Simulation summary

BiBa4O6 [R-3c] was studied in optB86b-vdW, where its density of states within about 0.4 eV of the Fermi level equals 0.235 states/eV per atom.

Ti5CrMn6 [Immm] (+3% uniaxial strain along [010]) was studied in r2SCAN, where its density of states within about 0.4 eV of the Fermi level equals 0.972 states/eV per atom, its energy relative to the unstrained cell equals 10.63 meV/atom and its uniaxial stress, positive in tension equals 8.707 GPa.